Formula & Space group & Case & Functional & Theoretical smallest direct gap [eV] \\
\hline
monoclinic AuCl$_3$ & P2$_1$/c, no. 14 & +1.5% shear, axes [001] and [010] & PBEsol+D3(BJ) & 1.033 \\